Task: estimate the r2SCAN result for LaAgAl2Si (space group I4mm).
Answer: shear modulus 44.3 GPa, Young's modulus 114 GPa, Poisson ratio 0.28, density 5.42 g/cm³, hydrostatic bulk modulus 88.0 GPa and universal anisotropy index 0.79

Q: What does r2SCAN give for SrTiGeO5 (space group C2/c)?
A: The shear modulus is 49.3 GPa, the Young's modulus is 131 GPa, the Poisson ratio is 0.33, the density is 4.69 g/cm³, the hydrostatic bulk modulus is 122 GPa and the universal anisotropy index is 5.8.